Calculated properties

| crystal | symmetry | theory | volume [Å³/atom] |
|---|---|---|---|
| Ni₂InSb | Pmn2₁ | PET-OMat-S (machine-learned potential) | 17.0 |